{"compound": "Sc4FeRh3", "space_group": "I4/mmm", "system": "(100) surface, 6.7 Å film", "method": "HSE", "density of states N(E) averaged over approximately E_F ± 0.2 eV [states/eV per atom]": 0.443, "spin polarisation near the Fermi level [%]": -25.68, "maximum spin magnetic moment on a single atom [Bohr magnetons]": 2.740}
{"compound": "CuSnSb", "space_group": "P3m1", "system": "(11-20) surface, 6.1 Å film", "method": "GGA-PBEsol", "remark": "doubtful", "density of states N(E) averaged over approximately E_F ± 0.2 eV [states/eV per atom]": 0.367}